Simulation summary

With optB86b-vdW, we obtain for Zn4SSe3 in P3m1 a computed smallest direct gap of 1.256 eV. With MS0, we obtain for ScAlCO in R-3m a computed smallest direct gap of 1.843 eV. Calculations on cubic perovskite strontium metasilicate (-2.4% [110] uniaxial strain) with MGGAC yield a computed smallest direct gap of 5.146 eV. With HSE06, we obtain for Li5InO4 in P2/m a computed smallest direct gap of 5.208 eV. Calculations on Sc2InAlN4 in P4mm (+2.25% biaxial strain in the (001) plane, other dimensions held) with PBEsol yield a computed smallest direct gap of 0.416 eV. With TASK, we obtain for zinc-blende aluminium arsenide a computed smallest direct gap of 3.787 eV. As measured, AlAs (F-43m) has a smallest direct gap of 3.02 eV (300 K). With HSE06, we obtain for CsNaOsO4 in I-4 (on the lattice of RbNaOsO4) a computed smallest direct gap of 2.639 eV. Calculations on OsSi4As4 in P1 (in the OsSi4P4 lattice) with r²SCAN yield a computed smallest direct gap of 2.069 eV. With HSEsol, we obtain for Na2CuAsS4 in I-42m a computed smallest direct gap of 1.999 eV and a hole mass (harmonic mean over directions) of 1.586 m_e. With DD-r2SCANH, we obtain for Li2Mg2SbP in P4mm a computed smallest direct gap of 1.776 eV. With HSE06, we obtain for Al4PNSb2 in P-4m2 (remark: doubtful) a computed smallest direct gap of 0.251 eV. With HSE06, we obtain for hafnium germanate in Cmmm (+3% biaxial (001) strain at constant perpendicular cell length) a computed smallest direct gap of 3.117 eV.